Simulation summary

Q: What does transition-state theory on rev-vdW-DF2//r²SCAN+rVV10 (no better than guessing on published processes) give for the initial uptake of Mo(CO)6 after the inhibitor 1,3-dimethylimidazol-2-ylidene (100 Pa; a full layer wherever it stays) on bare Mo(110) vs. a-SiO2 (4.1 OH/nm²) (precursor at 10 Pa) (remark: this method missed its lab check on sticking probabilities; first steps on ideal surfaces, not a film's selectivity; one patch of a glass that a learned potential made; the slab has a lower form; this approach missed its lab check on selectivity; uptake on Mo(110) may be too high; uptake on SiO2 may be too high)?
A: The log10 of the uptake rate on Mo(110) over that on SiO2 (150 °C) is -8.9, the log10 of the uptake rate on Mo(110) over that on SiO2 (250 °C) is -7.9 and the log10 of the uptake rate on Mo(110) over that on SiO2 (350 °C) is -7.2.